Relaxed structures from a DFT study of interstitial Li at the As core of the 90° Shockley partial in GaAs (F-43m)

They can include metastable forms and reference structures, such as a clean host or a free molecule. Learned potentials proposed many of the starting structures, and made any amorphous part.

The defect in the dipole's cell (As288Ga288Li, charge -2, net moment 1 μB), relaxed in r2SCAN:
577
Lattice="19.6274 -19.6999 0.0151 21.968 19.6999 -0.0305 0 0 16.0337" pbc="T T T"
As 20.438 -16.834 0.039
Ga 22.725 -16.007 0.029
As 22.625 -13.55 0.016
As 15.704 -13.522 0.019
Ga 18.017 -12.713 0.019
As 17.972 -10.252 0.013
As 11.006 -10.225 0.015
Ga 20.287 -9.447 0.007
As 20.306 -6.992 0.007
Ga 22.62 -6.185 -0.001
Ga 8.595 -6.122 0.018
Ga 15.702 -6.134 0.002
As 8.5 -3.665 0.024
As 22.709 -3.736 0.001
As 36.197 -3.725 0.01
Ga 3.813 -2.876 0.031
Ga 18.175 -2.868 0
As 25.578 -0.575 0.01
As 18.512 -0.423 -0.002
As 38.212 -0.418 0.022
Ga 35.891 0.427 0.028
Li 26.102 1.802 -0.005
As 21.153 2.858 -0.009
As 35.48 2.88 0.005
Ga 23.492 3.691 -0.013
Ga 37.79 3.714 0.002
Ga 16.64 3.763 -0.007
As 23.596 6.146 -0.013
As 30.691 6.13 -0.015
Ga 25.932 6.949 -0.016
Ga 19.002 7.003 -0.011
Ga 33.013 6.996 -0.01
As 19.019 9.448 -0.011
As 25.958 9.414 -0.013
Ga 21.32 10.264 -0.01
Ga 28.282 10.251 -0.015
As 21.279 12.715 -0.006
As 28.247 12.715 -0.013
Ga 16.669 13.524 -0.011
Ga 23.583 13.534 -0.006
As 23.479 15.988 0
Ga 18.837 16.818 -0.003
As 3.476 -0.424 0.112
Ga 1.142 0.409 0.078
Ga 7.911 0.394 0.069
Ga 13.872 0.625 0.272
Ga 11.636 0.614 1.31
Ga 12.176 -6.052 1.947
As 12.232 -3.57 1.857
Ga 24.277 0.309 1.9
As 10.973 2.936 1.898
Ga 8.709 7.015 1.943
Ga 19.282 -16.001 2.044
As 19.171 -13.545 2.028
As 26.052 -13.509 1.992
Ga 14.536 -12.695 2.03
Ga 21.474 -12.73 2.02
As 21.431 -10.275 2.012
As 28.307 -10.254 1.981
As 14.493 -10.226 2.016
Ga 23.731 -9.454 2.009
Ga 30.614 -9.481 1.987
Ga 9.83 -9.392 2.026
Ga 16.819 -9.417 2.021
As 30.593 -7.052 1.99
As 16.838 -6.955 2.023
As 23.745 -7.006 2.006
As 9.828 -6.9 2.018
Ga 19.17 -6.154 2.014
Ga 26.051 -6.211 2.001
Ga 32.881 -6.242 1.982
As 26.103 -3.768 2.002
As 32.825 -3.807 1.96
As 5.028 -3.682 2.039
As 19.28 -3.697 2.02
Ga 28.41 -3.034 2.036
Ga 21.613 -2.876 2.006
Ga 35.058 -2.902 2.02
Ga 14.671 -2.81 1.981
As 21.909 -0.429 2.003
Ga 17.482 0.414 2.027
Ga 32.574 0.429 1.982
Ga 39.264 0.419 2.049
As 24.668 2.816 1.974
As 31.985 2.844 2.031
As 4.247 2.864 2.017
As 17.719 2.873 1.995
Ga 27.114 3.634 1.999
Ga 20.026 3.699 1.993
Ga 34.305 3.705 2.029
Ga 6.499 3.75 1.969
Ga 13.215 3.826 1.964
As 27.126 6.108 1.963
As 13.273 6.244 1.988
As 20.13 6.156 1.991
As 34.187 6.169 2.005
Ga 29.472 6.948 1.979
Ga 15.575 7 1.99
Ga 22.442 6.976 1.99
As 15.577 9.434 1.984
As 22.476 9.434 1.993
As 29.473 9.432 1.984
Ga 17.865 10.261 1.991
Ga 24.793 10.254 1.991
As 17.821 12.706 1.992
As 24.763 12.716 1.997
Ga 20.109 13.532 1.996
Ga 27.08 13.556 1.999
As 19.997 15.983 2
Ga 22.279 16.811 2.001
As 21.965 19.267 2.027
As 16.979 -16.822 2.052
Ga 7.345 -2.799 2.074
As 15.195 -0.399 2.057
As 34.852 -0.435 2.068
Ga 4.666 0.416 2.095
As 7.046 -0.345 2.219
As 28.962 -0.641 2.291
As 31.157 -0.655 3.61
As 11.75 -0.363 3.636
Ga 11.184 -2.752 3.918
Ga 9.864 3.802 3.929
As 9.853 6.233 3.938
As 20.444 -16.836 4.046
Ga 22.733 -16.008 4.038
As 22.621 -13.556 4.024
As 15.69 -13.549 4.037
Ga 18.006 -12.726 4.035
Ga 24.911 -12.732 4.012
As 10.985 -10.266 4.029
As 17.97 -10.266 4.022
As 24.862 -10.287 4.009
Ga 27.156 -9.486 3.995
Ga 13.306 -9.393 4.014
Ga 20.286 -9.45 4.018
As 27.145 -7.057 4.005
As 20.313 -6.992 4.013
As 13.316 -6.903 3.989
Ga 29.451 -6.33 4.017
Ga 22.625 -6.166 4.009
Ga 15.669 -6.114 4.026
Ga 8.672 -6.01 4.029
As 29.441 -3.923 4.031
As 22.732 -3.711 4.007
As 36.208 -3.737 4.017
As 15.757 -3.646 4.034
As 8.698 -3.503 4.038
Ga 31.677 -3.052 3.952
Ga 3.782 -2.887 4.031
Ga 18.134 -2.855 4.02
Ga 25.049 -2.893 4.009
As 3.448 -0.432 4.039
As 25.31 -0.437 3.974
Ga 1.124 0.406 4.042
Ga 14.047 0.398 4.046
Ga 20.82 0.409 4.027
Ga 27.618 0.388 4.045
As 28.184 2.805 4.015
As 35.455 2.83 4.044
As 14.29 2.873 3.952
As 21.16 2.86 3.989
As 7.583 2.993 3.997
Ga 30.617 3.601 3.993
Ga 16.584 3.692 3.993
Ga 23.501 3.682 4
Ga 37.766 3.688 4.037
As 16.683 6.148 3.993
As 23.611 6.144 3.98
As 30.613 6.089 3.982
Ga 32.96 6.938 4.009
Ga 12.142 7.025 3.99
Ga 18.982 6.973 3.995
Ga 25.95 6.956 3.976
As 12.13 9.449 3.986
As 19.005 9.426 3.994
As 25.98 9.432 3.984
Ga 14.431 10.234 3.984
Ga 21.307 10.248 3.996
Ga 28.309 10.286 3.99
As 14.4 12.664 3.971
As 21.266 12.702 4
As 28.308 12.771 3.995
Ga 16.672 13.521 3.995
Ga 23.568 13.522 3.999
As 23.454 15.976 4.004
Ga 18.843 16.814 4.012
As 18.479 -0.408 4.078
As 38.177 -0.432 4.07
Ga 35.811 0.368 4.155
Ga 8.081 0.605 4.302
Ga 10.316 0.602 5.337
Ga 30.96 0.293 5.922
As 10.952 2.925 5.909
As 19.171 -13.55 6.039
As 26.049 -13.514 6.028
Ga 14.464 -12.769 6.031
Ga 21.474 -12.731 6.031
As 14.46 -10.281 6.012
As 21.431 -10.274 6.023
As 28.309 -10.27 5.994
Ga 16.793 -9.455 6.021
Ga 30.612 -9.492 6.012
Ga 9.819 -9.403 6.029
Ga 23.732 -9.446 6.01
As 30.602 -7.074 6.016
As 16.831 -6.988 6.014
As 23.747 -6.995 6.013
As 9.823 -6.91 6.031
Ga 19.163 -6.17 6.015
Ga 26.051 -6.187 6.006
Ga 32.88 -6.244 5.98
Ga 12.167 -6.058 6.012
As 32.853 -3.823 5.952
As 5.001 -3.712 6.023
As 19.282 -3.712 6.01
As 26.126 -3.737 6.014
As 12.217 -3.569 6.01
Ga 21.616 -2.882 6.009
Ga 28.427 -2.938 6.012
Ga 35.096 -2.896 6.034
Ga 7.304 -2.82 6.021
As 21.929 -0.432 6.014
Ga 24.242 0.413 5.993
As 31.694 2.708 5.993
As 4.242 2.865 6.029
As 17.699 2.868 6.004
As 24.628 2.856 6.002
Ga 34.152 3.518 6.033
Ga 6.503 3.747 6.027
Ga 13.242 3.721 5.967
Ga 20.022 3.686 5.996
Ga 26.993 3.683 5.995
As 34.1 6.039 6.012
As 20.128 6.146 5.997
As 27.088 6.144 5.995
As 13.264 6.17 5.979
Ga 29.442 6.942 5.992
Ga 8.712 6.996 5.96
Ga 15.557 6.984 5.995
Ga 22.446 6.961 5.992
As 15.567 9.428 5.993
As 22.473 9.42 5.995
As 29.463 9.427 5.996
Ga 24.789 10.239 5.991
Ga 17.861 10.252 5.998
As 17.816 12.698 6.003
As 24.752 12.699 5.996
Ga 20.107 13.526 6.007
Ga 27.066 13.534 5.993
As 20.001 15.976 6.016
Ga 22.284 16.81 6.016
As 22.014 19.272 6.038
As 16.984 -16.84 6.065
Ga 19.282 -16.008 6.053
Ga 14.624 -2.782 6.061
As 28.621 -0.479 6.051
As 34.63 -0.514 6.134
As 6.76 -0.409 6.103
Ga 4.48 0.402 6.073
Ga 17.3 0.423 6.077
Ga 39.294 0.4 6.065
As 14.911 -0.33 6.201
As 10.203 -0.39 7.643
As 32.169 -0.591 7.838
Ga 10.808 -2.778 7.918
Ga 9.88 3.771 7.927
Ga 22.733 -16.007 8.044
As 15.667 -13.563 8.036
As 22.63 -13.55 8.032
Ga 17.987 -12.733 8.036
Ga 24.908 -12.69 8.019
As 10.975 -10.281 8.033
As 17.957 -10.269 8.03
As 24.873 -10.249 8.014
Ga 20.276 -9.451 8.025
Ga 27.174 -9.451 7.995
Ga 13.305 -9.436 8.016
As 13.343 -6.957 7.992
As 20.301 -6.992 8.024
As 27.179 -7.012 8.001
Ga 15.688 -6.15 8.02
Ga 22.616 -6.169 8.018
Ga 29.481 -6.23 8.002
Ga 8.592 -6.122 8.034
As 29.527 -3.795 7.993
As 36.197 -3.76 8.045
As 8.499 -3.666 8.041
As 15.811 -3.691 8.014
As 22.718 -3.713 8.02
Ga 31.807 -2.98 7.976
Ga 3.812 -2.882 8.045
Ga 18.167 -2.874 8.02
Ga 25.031 -2.885 8.012
As 18.509 -0.428 8.02
As 25.271 -0.431 8.024
Ga 20.829 0.415 8.011
Ga 27.575 0.404 8.013
As 28.108 2.828 8.004
As 35.419 2.759 8.025
As 7.639 2.873 8.006
As 21.142 2.864 8.01
As 14.37 3.004 8.005
Ga 30.53 3.587 7.998
Ga 23.478 3.69 8.008
Ga 37.721 3.671 8.02
Ga 16.651 3.764 8.011
As 23.591 6.147 8.006
As 30.587 6.08 8.003
As 9.848 6.203 7.958
As 16.713 6.201 8.004
Ga 32.934 6.917 8.009
Ga 12.145 6.984 7.983
Ga 19.011 6.998 8.005
Ga 25.921 6.966 8.004
As 12.137 9.411 7.986
As 19.021 9.445 8.005
As 25.951 9.425 8.005
Ga 14.423 10.242 7.995
Ga 28.279 10.246 8.005
Ga 21.325 10.252 8.006
As 14.383 12.679 7.993
As 21.279 12.705 8.009
As 28.246 12.712 8.004
Ga 16.666 13.509 8.012
Ga 23.583 13.524 8.009
As 23.478 15.978 8.013
Ga 18.826 16.806 8.017
As 20.45 -16.839 8.054
As 3.484 -0.429 8.122
As 38.163 -0.443 8.051
Ga 35.775 0.274 8.13
Ga 1.153 0.403 8.084
Ga 7.914 0.391 8.084
Ga 13.88 0.625 8.289
Ga 11.64 0.614 9.325
As 12.231 -3.573 9.872
As 28.744 -0.484 9.902
As 10.977 2.936 9.915
As 16.984 -16.838 10.042
Ga 19.281 -16.003 10.046
As 19.171 -13.547 10.035
As 26.054 -13.511 10.006
Ga 14.471 -12.761 10.039
Ga 21.474 -12.727 10.031
As 14.463 -10.274 10.028
As 21.434 -10.271 10.025
As 28.31 -10.258 9.994
Ga 30.619 -9.494 9.997
Ga 9.82 -9.4 10.037
Ga 16.794 -9.444 10.035
Ga 23.735 -9.443 10.021
As 30.607 -7.072 9.991
As 16.826 -6.974 10.038
As 23.754 -6.993 10.017
As 9.825 -6.906 10.031
Ga 19.159 -6.162 10.031
Ga 26.06 -6.185 10.003
Ga 32.878 -6.216 10.024
Ga 12.171 -6.057 9.961
As 32.861 -3.789 10.027
As 19.275 -3.702 10.038
As 26.146 -3.734 9.996
Ga 21.609 -2.873 10.027
Ga 28.451 -2.931 9.983
Ga 14.67 -2.811 9.998
As 21.886 -0.42 10.045
Ga 31.15 0.288 9.957
Ga 24.215 0.414 10.044
Ga 39.291 0.4 10.03
As 31.735 2.727 9.99
As 4.252 2.862 10.031
As 17.725 2.872 10.018
As 24.623 2.855 10.017
Ga 34.18 3.532 10.013
Ga 6.501 3.749 9.984
Ga 20.034 3.697 10.027
Ga 26.991 3.684 10.012
Ga 13.22 3.826 9.982
As 34.11 6.048 10.009
As 27.087 6.145 10.014
As 13.277 6.243 10.008
As 20.135 6.154 10.016
Ga 29.443 6.938 10.015
Ga 8.711 7.012 9.958
Ga 15.575 7.01 10.007
Ga 22.451 6.968 10.021
As 15.573 9.447 10.003
As 22.477 9.428 10.018
As 29.464 9.425 10.011
Ga 24.795 10.249 10.02
Ga 17.867 10.256 10.012
As 17.821 12.697 10.015
As 24.762 12.712 10.019
Ga 20.109 13.525 10.012
Ga 27.079 13.553 10.017
As 20 15.971 10.015
Ga 22.28 16.803 10.013
As 21.986 19.261 10.027
As 5.027 -3.685 10.055
Ga 7.343 -2.8 10.089
Ga 35.104 -2.842 10.051
As 34.58 -0.475 10.113
As 15.199 -0.4 10.078
Ga 4.669 0.414 10.107
Ga 17.487 0.413 10.052
As 7.048 -0.345 10.234
As 11.747 -0.362 11.651
Ga 11.182 -2.752 11.932
Ga 27.684 0.378 11.901
Ga 9.864 3.803 11.945
Ga 22.733 -16.007 12.049
As 22.623 -13.555 12.035
As 15.697 -13.543 12.036
Ga 18.011 -12.722 12.038
Ga 24.912 -12.73 12.024
As 10.986 -10.265 12.035
As 17.975 -10.262 12.033
As 24.864 -10.285 12.02
Ga 27.159 -9.482 12.003
Ga 13.307 -9.392 12.021
Ga 20.29 -9.446 12.029
As 27.15 -7.053 12.005
As 20.318 -6.989 12.026
As 13.316 -6.902 12.001
Ga 29.457 -6.325 11.988
Ga 22.63 -6.162 12.019
Ga 15.67 -6.113 12.04
Ga 8.671 -6.01 12.043
As 29.459 -3.918 11.967
As 22.743 -3.707 12.017
As 36.218 -3.741 12.041
Ga 31.698 -3.045 12.038
Ga 3.782 -2.887 12.047
Ga 18.135 -2.854 12.039
Ga 25.063 -2.888 11.998
As 25.357 -0.435 12.024
Ga 1.132 0.407 12.047
Ga 35.898 0.353 11.952
As 28.198 2.803 11.98
As 35.475 2.821 12.008
As 14.289 2.873 11.971
As 21.161 2.861 12.04
As 7.582 2.994 12.014
Ga 30.631 3.583 12.001
Ga 16.584 3.693 12.012
Ga 23.502 3.684 12.02
Ga 37.771 3.695 12.007
As 16.682 6.149 12.008
As 23.612 6.145 12.034
As 30.621 6.078 12.019
As 9.853 6.234 11.955
Ga 32.963 6.94 12.007
Ga 12.142 7.028 12.008
Ga 18.982 6.972 12.017
Ga 25.95 6.957 12.032
As 19.005 9.425 12.016
As 25.98 9.433 12.026
As 12.13 9.453 12.005
Ga 14.429 10.247 12.009
Ga 21.308 10.248 12.017
Ga 28.309 10.286 12.015
As 14.397 12.679 12.009
As 21.267 12.702 12.018
As 28.307 12.771 12.015
Ga 16.676 13.521 12.021
Ga 23.569 13.523 12.018
As 23.456 15.976 12.021
Ga 18.853 16.812 12.025
As 20.445 -16.835 12.051
As 15.757 -3.646 12.05
As 8.696 -3.502 12.054
As 3.454 -0.431 12.054
As 18.481 -0.408 12.109
As 38.237 -0.43 12.051
Ga 14.044 0.399 12.063
Ga 20.823 0.41 12.078
As 31.228 -0.642 12.331
Ga 8.077 0.605 12.32
Ga 10.313 0.601 13.355
As 29.011 -0.637 13.67
As 10.949 2.925 13.926
As 19.176 -13.543 14.047
As 26.048 -13.511 14.043
Ga 14.537 -12.695 14.037
Ga 21.478 -12.729 14.042
As 21.434 -10.272 14.036
As 28.309 -10.262 14.008
As 14.495 -10.227 14.023
Ga 30.61 -9.47 14.023
Ga 9.829 -9.394 14.038
Ga 16.823 -9.423 14.035
Ga 23.734 -9.449 14.022
As 16.847 -6.964 14.028
As 23.749 -7 14.023
As 30.593 -7.044 14.02
As 9.826 -6.904 14.045
Ga 19.178 -6.159 14.03
Ga 26.055 -6.2 14.009
Ga 32.883 -6.234 14.032
Ga 12.171 -6.052 14.024
As 26.114 -3.755 14.009
As 32.831 -3.801 14.044
As 5 -3.708 14.041
As 19.294 -3.704 14.025
As 12.217 -3.565 14.025
Ga 28.428 -3.022 13.958
Ga 21.628 -2.881 14.024
Ga 35.067 -2.896 14.03
Ga 7.303 -2.818 14.039
As 21.974 -0.439 14.045
As 34.882 -0.43 14.02
Ga 32.603 0.423 14.009
As 24.683 2.817 14.038
As 31.994 2.838 13.972
As 4.236 2.868 14.045
As 17.692 2.869 14.025
Ga 27.124 3.628 14.001
Ga 6.5 3.749 14.042
Ga 13.236 3.724 13.984
Ga 20.013 3.69 14.028
Ga 34.314 3.705 14.001
As 20.122 6.149 14.021
As 27.131 6.104 14.041
As 13.26 6.173 13.998
As 34.189 6.169 14.014
Ga 29.476 6.943 14.02
Ga 8.712 7.002 13.975
Ga 15.555 6.98 14.009
Ga 22.436 6.971 14.021
As 15.569 9.422 14.007
As 22.47 9.428 14.02
As 29.473 9.429 14.019
Ga 24.787 10.246 14.019
Ga 17.86 10.252 14.019
As 17.822 12.7 14.023
As 24.752 12.705 14.02
Ga 20.111 13.531 14.025
Ga 27.065 13.539 14.011
As 20.009 15.983 14.032
Ga 22.291 16.816 14.033
As 16.988 -16.822 14.057
Ga 19.288 -16.001 14.057
Ga 14.624 -2.78 14.077
As 6.755 -0.408 14.123
Ga 24.337 0.306 14.114
Ga 4.474 0.405 14.092
Ga 17.291 0.424 14.097
Ga 39.324 0.423 14.053
As 22.032 19.279 14.051
As 14.905 -0.328 14.219
As 10.2 -0.39 15.661
Ga 10.808 -2.778 15.935
Ga 9.876 3.774 15.944
Ga 24.904 -12.693 16.036
As 24.867 -10.253 16.032
Ga 27.169 -9.456 16.012
Ga 13.336 -9.399 16.032
As 27.165 -7.02 16.019
As 13.356 -6.93 16.009
Ga 29.464 -6.24 16.021
As 29.459 -3.806 16.018
As 15.819 -3.679 16.03
Ga 25.016 -2.93 16.024
Ga 31.703 -2.923 16.016
As 31.628 -0.44 16.007
Ga 20.837 0.405 16.019
Ga 29.308 0.362 15.999
As 28.481 2.78 16.017
As 7.635 2.875 16.023
As 14.361 3.004 16.021
Ga 30.853 3.662 16.015
As 9.844 6.207 15.975
As 16.708 6.199 16.019
Ga 12.139 6.995 15.999
As 12.129 9.426 16.003
Ga 14.428 10.222 16.011
As 14.399 12.655 16.009
